Q: What does r²SCAN give for InAlS2 in C2/c, no. 15?
A: The softest optical mode frequency at q = 0 (negative if unstable) is 33.52 cm-1.